Simulation summary

compound; space group; method; remark; minimum wavelength for anomalous GVD in a waveguide [nm]
CaGeTe2; Pm; MPB, on r2SCAN with the gap of HSE06; -; 1142
Ba5As3O; I4/mcm; MPB, on r2SCAN with the gap of HSE06; -; 1886
Zn2SiTe4; I-4; MPB, on r2SCAN+rVV10 with the gap of HSE06; the shortest wavelength that was tried; 858
SrAlTaO5; C2/c; MPB, on r2SCAN with the gap of HSE06; -; 654